Compound; Space group; System; Functional; Hole mass (harmonic mean over directions) [m_e]
Cd2SeS; P-4m2; under uniaxial strain of +2% in the [100] direction; PBE+D3(BJ); 0.221